Calculated properties

| Crystal | Space group | Theory | Result |
|---|---|---|---|
| Ag2GaAlO4 | P-3m1 | DFT (r2SCAN) | Fröhlich coupling constant α for electrons 0.865; electron-polaron binding energy E_b 57 meV; effective mass of the electron polaron 0.49 mₑ; average longitudinal optical (LO) phonon energy 66 meV |
| orthorhombic NaH₂PO₄·2H₂O | P2₁2₁2₁, #19 | DFT (r2SCAN) | Fröhlich coupling constant α for electrons 2.92; electron-polaron binding energy E_b 224 meV; effective mass of the electron polaron 0.98 mₑ; average longitudinal optical (LO) phonon energy 74 meV |
| orthorhombic Y₂HfS₅ | Pnma, #62 | DFT (r2SCAN) | Fröhlich coupling constant α for electrons 1.12; electron-polaron binding energy E_b 43 meV; effective mass of the electron polaron 0.85 mₑ; hole–LO-phonon Fröhlich coupling α_h 1.04; polaronic binding energy of a hole 41 meV; polaronic hole mass 0.71 mₑ |
| tetragonal NaPdPS₄ | I4/mcm, #140 | DFT (r2SCAN) | Fröhlich coupling constant α for electrons 1.53; electron-polaron binding energy E_b 38 meV; effective mass of the electron polaron 0.72 mₑ; hole–LO-phonon Fröhlich coupling α_h 2.27; polaronic binding energy of a hole 58 meV; polaronic hole mass 2.3 mₑ |
| As2O5 | P212121 | DFT (r2SCAN) | Fröhlich coupling constant α for electrons 1.63; electron-polaron binding energy E_b 125 meV; effective mass of the electron polaron 0.56 mₑ; hole–LO-phonon Fröhlich coupling α_h 7.17; average longitudinal optical (LO) phonon energy 75 meV |
| cubic Ba₂ZnTeO₆ | Fm3̄m, #225 | DFT (r2SCAN) | Fröhlich coupling constant α for electrons 1.41; electron-polaron binding energy E_b 79 meV; effective mass of the electron polaron 0.31 mₑ; hole–LO-phonon Fröhlich coupling α_h 4.05; polaronic binding energy of a hole 236 meV; polaronic hole mass 5.8 mₑ |
| YIn(AsO4)2 | I-4m2 | DFT (r2SCAN) | Fröhlich coupling constant α for electrons 1.74; electron-polaron binding energy E_b 107 meV; effective mass of the electron polaron 0.51 mₑ; hole–LO-phonon Fröhlich coupling α_h 5.16; polaronic binding energy of a hole 335 meV; polaronic hole mass 16 mₑ |
| monoclinic Sr₂MgTeO₆ | C2/m, #12 | DFT (r2SCAN) | Fröhlich coupling constant α for electrons 2.29; electron-polaron binding energy E_b 141 meV; effective mass of the electron polaron 0.70 mₑ; average longitudinal optical (LO) phonon energy 59 meV |